Calculated properties

Compound  Symmetry  Case  Method  Computed energy gap [eV]
WMoS<sub>4</sub>  -  atomically thin sheet  LDA  1.86
Zn4SnGeSi2N8  P1  -3% biaxial strain in the (001) plane  HSE06@PBE  3.55
MoCo  R-3m  +1.5% equibiaxial strain in (0001)  PBE  0.00
calcite-type GaBO<sub>3</sub>  -  +2.4% (0001) biaxial strain, out-of-plane dimension fixed  HSE06@PBE  5.36
Na<sub>7</sub>AgB<sub>4</sub>O<sub>10</sub>  P1  -  HSE06@PBE  4.34
PtPdSi<sub>2</sub>  P2<sub>1</sub>/m  -3% (001) biaxial strain, out-of-plane dimension fixed  PBEsol  0.00
Pb2HfNbO6  I4mm  on the lattice of Pb2HfTiO6  PBE  0.00
Co<sub>3</sub>Ni<sub>3</sub>PdZn  P4mm  -  LDA  0.00